[r2SCAN+rVV10] tetragonal (P42/nmc) HfO2 co-doped with 3.12 at.% Sc and 3.12 at.% V (cation basis), stress-free, one quasi-random Hf30ScVO64 cell (remark: not checked against measurements): theoretical band gap (counting any defect levels) = 2.8 eV
[HSE06 on r2SCAN+rVV10 geometries] HfO2:(Si,Ce) in the polar Pca2₁ phase, on 3.12% and 3.12% of cation sites respectively, stress-free, one quasi-random Hf30SiCeO64 cell, lowest unconstrained path found for polarization reversal in 32 formula units (remark: the saddle is unconfirmed): theoretical band gap (at the transition state) = 4.1 eV
[HSE06 on r2SCAN+rVV10 geometries] polar orthorhombic (Pca21) HfO2 with Ce on 12.5% of the cation sites, (111) film at 0% biaxial strain, one quasi-random Hf28Ce4O64 cell, uniform polarization reversal with the polar and spacer layers swapping roles (remark: another path to the same state is lower): theoretical band gap (at the transition state) = 4.0 eV
[HSE06] tetragonal (P42/nmc) Hf0.5Zr0.5O2 co-doped with 6.25 at.% Mg and 6.25 at.% W (cation basis), stress-free, one quasi-random Hf14Zr14Mg2W2O64 cell (remark: not checked against measurements; the tetragonal cell is distorted, and is tetragonal only on average): theoretical band gap (counting any defect levels) = 4.6 eV
[PBEsol] Al:HfO2 in the antipolar Pbca phase, 12.5 cation% Al, with compensating V_O on 3.12% of O sites, clamped to the polar phase's (001) plane at -2% biaxial strain, in its own lowest orientation, one quasi-random Hf28Al4O62 cell (remark: not checked against measurements): theoretical band gap (counting any defect levels) = 3.9 eV
[r2SCAN] zinc blende ZnO with Na on 4.17% of the cation sites and Y on 4.17% of the cation sites, stress-free, one quasi-random Zn44Na2Y2O48 cell (remark: the same calculation in HSE06 missed its lab check): theoretical band gap (counting any defect levels) = 1.0 eV
[HSE06 on r2SCAN+rVV10 geometries] polar orthorhombic (Pca21) HfO2 with La on 6.25% of the cation sites and compensating vacancies on 1.56% of the O sites, (111) film at -3% biaxial strain, one quasi-random Hf30La2O63 cell, lowest unconstrained path found for polarization reversal in 32 formula units: theoretical band gap (at the transition state) = 4.8 eV
[r2SCAN] polar orthorhombic (Pca21) ZrO2 with Zn on 3.12% of the cation sites and compensating vacancies on 1.56% of the O sites, clamped to the polar phase's (001) plane at 0% biaxial strain, in its own lowest orientation, one quasi-random Zr31ZnO63 cell (remark: not checked against measurements): theoretical band gap (counting any defect levels) = 3.9 eV
[HSE06 on r2SCAN+rVV10 geometries] layered hexagonal (held flat) Al0.75Sc0.25N with Zr on 6.25% of the cation sites and compensating vacancies on 2.08% of the cation sites, clamped to the wurtzite phase's (0001) plane at +1% biaxial strain, one quasi-random Al32Sc12Zr3N48 cell (remark: this method missed its lab check): theoretical band gap (counting any defect levels) = 2.7 eV
[HSE06 on r2SCAN+rVV10 geometries] H-MoSTe/MoSe2 heterobilayer with AbA CaC stacking (top layer Te-Mo-S from the bottom up), sites lettered from the bottom, anions in capitals, strained to a common lattice (remark: not checked against measurements): theoretical band gap = 1.0 eV
[r2SCAN] an SnS-type monolayer of Ge2SSe (Ge and S above, Ge and Se below), relaxed from a polar start (remark: not checked against measurements): theoretical band gap = 2.0 eV
[HSE06 on r2SCAN+rVV10 geometries] two-layer HfSSe on SnS2 heterostructure in the AbC AcB stacking, with S-Hf-Se sequence from the bottom in the top layer, sites lettered from the bottom, anions in capitals, strained to a common lattice (remark: not checked against measurements): theoretical band gap = 1.3 eV
[HSE06] tetragonal (P42/nmc) ZrO2 co-doped with 3.12 at.% Si and 3.12 at.% Ti (cation basis), stress-free, one quasi-random Zr30SiTiO64 cell (remark: not checked against measurements): theoretical band gap (counting any defect levels) = 5.2 eV
[HSE06 on r2SCAN+rVV10 geometries] monoclinic (P21/c) HfO2 with S on 3.12% of the anion sites, stress-free, Hf32O62S2 cell (remark: not checked against measurements): theoretical band gap (counting any defect levels) = 4.1 eV
[LDA] K:Hf0.5Zr0.5O2 in the antipolar Pbca phase, 6.25 cation% K, with compensating V_O on 4.69% of O sites, stress-free, one quasi-random Hf15Zr15K2O61 cell (remark: not checked against measurements): theoretical band gap (counting any defect levels) = 3.6 eV
[HSE06] wurtzite-structure ZnS with 16.7% of its cation sites occupied by Cd, stress-free, one quasi-random Zn40Cd8S48 cell (remark: this method missed its lab check): theoretical band gap (counting any defect levels) = 3.1 eV